r2SCAN+rVV10 predicts that HgIn2Se2 [P63/mmc] has a magnetic moment of 0.0 μ_B/atom.